Calculated properties

The reaction In(CH3)3(g) + H* → In(CH3)2* + CH4(g) (exchange with a surface group; the molecule's C atom bonds to the surface group's H atom, and the rest of the molecule stays on the surface) at a surface Ga atom on hydrogen-covered GaN(0001) (H adatoms at 0.75 per surface atom, 1.05 nm² cell) was studied in r²SCAN+rVV10 (remark: other bonds change too), where its Bader charge of the reacting Ga atom at the transition state equals 0.87 e, its Bader charge of the reacting H atom at the transition state equals 0.08 e, its Bader charge of the reacting In atom at the transition state equals 1.31 e and its Bader charge of the reacting C atom at the transition state equals -0.37 e. Within r²SCAN+rVV10, the reaction MoO2Cl2 → MoO2Cl* + Cl* (dissociative adsorption) on pristine GaAs(110) surface (surface cell area 1.35 nm²) is found to have a Bader charge of the reacting Ga atom at the transition state of 0.89 e, a Bader charge of the reacting As atom at the transition state of -0.72 e, a Bader charge of the reacting Mo atom at the transition state of 2.21 e and a Bader charge of the reacting Cl atom at the transition state of -0.62 e. Within r²SCAN+rVV10, the ligand transfer F* + SiCl4 → Cl* + SiFCl3, which hands Cl to a top Ga atom (originally bonded to 3 F and 2 O; already with 1 Cl in place of as many F) on surface-fluorinated β-Ga₂O₃(010), 11.6 F nm⁻² (surface unit cell of 1.37 nm²) (remark: the surface is metastable, as it has a lower form) is found to have a Bader charge of the reacting Ga atom at the transition state of 1.93 e, a Bader charge of the reacting F atom at the transition state of -0.75 e, a Bader charge of the reacting Si atom at the transition state of 3.01 e and a Bader charge of the reacting Cl atom at the transition state of -0.71 e. Within r²SCAN+rVV10, the etch step HF(g) → F (on 1 Ga) + H (on 1 O) (HF splitting its H-F bond, starting over Ga and O) on amorphous InGaZnO₄ slab with an areal density of 6.9 OH per nm² (surface unit cell of 1.16 nm²) (remark: one patch of a glass that a learned potential made; the surface is metastable, as it has a lower form) is found to have a Bader charge of the reacting Ga atom at the transition state of 1.98 e, a Bader charge of the reacting O atom at the transition state of -1.31 e, a Bader charge of the reacting F atom at the transition state of -0.77 e and a Bader charge of the reacting H atom at the transition state of 0.69 e. Within r²SCAN+rVV10, the reaction CH3* + H* → CH4(g) (recombinative desorption) at two bonded surface atoms (Ga-CH3 and N-H) on otherwise clean In₀.₂₅Ga₀.₇₅N(101̄0) surface (surface cell area 1.39 nm²) (remark: one random arrangement of the alloy) is found to have a Bader charge of the reacting Ga atom at the transition state of 1.63 e, a Bader charge of the reacting N atom at the transition state of -1.57 e, a Bader charge of the reacting H atom at the transition state of 0.34 e and a Bader charge of the reacting C atom at the transition state of -0.45 e.